DFT results

Ca2RhPdSn4 intermetallic (Amm2, #38), neutral Rh-on-Sn antisite (Rh_Sn) (next to 5 Ca, 2 Pd, 1 Rh and 4 Sn), 32-atom host supercell, chemical potentials taken from the elemental phases by r2SCAN -> energy of formation 0.7 eV
Cr8Co intermetallic (I4/mmm, #139), neutral C interstitial (C_i), 27-atom supercell, Co-rich conditions by r2SCAN (remark: doubtful) -> energy of formation 0.7 eV
TaCo2Cu intermetallic (P4/mmm, #123), neutral Co vacancy defect (v_Co), 32-atom host supercell, chemical potentials taken from the elemental phases by r2SCAN+rVV10 (remark: doubtful: it includes the strain energy of another functional's geometry) -> energy of formation 2.0 eV
PtPd3In4 intermetallic (R3, #146), neutral Pt vacancy defect (v_Pt), 32-atom host supercell, chemical potentials taken from the elemental phases by r2SCAN -> energy of formation 1.3 eV
PdNiCuIn2 intermetallic (P3m1, #156), neutral interstitial Pd (Pd_i), 30-atom host supercell, chemical potentials taken from the elemental phases by r2SCAN+rVV10 -> energy of formation -1.8 eV
Cs2IrPdO6 (cesium iridium palladium oxide) (P-3m1, #164), neutral interstitial Pd (Pd_i), 30-atom host supercell, chemical potentials taken from the elemental phases by HSE06 (remark: not the ground state; doubtful: it includes the strain energy of another functional's geometry) -> energy of formation 0.9 eV
Zn7SSe6 (Imm2, #44), neutral Zn vacancy defect (v_Zn) (site 2 of 4), 28-atom host supercell, chemical potentials taken from the elemental phases by r2SCAN+D4 -> energy of formation 3.9 eV
Zn2Pb3S2Te3 (Cm, #8), neutral Pb-on-Te antisite (Pb_Te) (site 3 of 3), 30-atom host supercell, chemical potentials taken from the elemental phases by PBEsol -> energy of formation 1.5 eV
Ba2Zn4InGe3 (P-4m2), neutral Ge vacancy (4-fold site), 30-atom cell, from the pure elements by HSE06 (remark: doubtful: it includes the strain energy of another functional's geometry) -> energy of formation 1.0 eV
LaCo2Zn5 intermetallic (Immm, #71), neutral La vacancy defect (v_La), 32-atom host supercell, chemical potentials taken from the elemental phases by r2SCAN+rVV10 (remark: doubtful: it includes the strain energy of another functional's geometry) -> energy of formation 4.7 eV
ordered In0.875Ga0.125Se0.75S0.25 (P1, #1), neutral In vacancy defect (v_In) (site 5 of 7), 32-atom host supercell, chemical potentials taken from the elemental phases by SCAN+rVV10 (remark: doubtful: it includes the strain energy of another functional's geometry) -> energy of formation 2.5 eV
MnPdO4 (manganese palladium oxide) (P21/c, #14), neutral Mn-on-Pd antisite (Mn_Pd), 36-atom host supercell, chemical potentials taken from the elemental phases by r2SCAN+rVV10 (remark: doubtful: it includes the strain energy of another functional's geometry) -> energy of formation -4.7 eV
Sr2Ir2InSi (strontium iridium indium silicide) (P4mm, #99), neutral Ir-on-In antisite (Ir_In), 24-atom host supercell, chemical potentials taken from the elemental phases by r2SCAN+SOC -> energy of formation 1.3 eV
ordered Al2Zr0.5Ti0.5O5 (Amm2, #38), neutral Al vacancy defect (v_Al) (site 1 of 2), 48-atom host supercell, chemical potentials taken from the elemental phases by r2SCAN -> energy of formation 12.8 eV
VNi2Te3 (P21/m), neutral Ni vacancy (8-fold site), 24-atom cell, from the pure elements by rVV10 -> energy of formation 0.6 eV
Ba2Pt3Zn6 (P31m), neutral H interstitial, 33-atom cell, from the pure elements by PBEsol -> energy of formation -0.3 eV